DFT results

the (11-20) ordered AlP0.6As0.4 surface in R3m (4.0 Å thin film) was studied in PBE+D3(BJ) (remark: doubtful: it includes the strain energy of another functional's geometry), where its surface formation energy equals 0.86 J m-2.

Within PBEsol, fluorite-type NiSi2 is found to have a density of states within about 0.2 eV of the Fermi energy of 0.293 states/eV per atom and a Fermi-surface average of vF of 6.608 10⁵ m/s.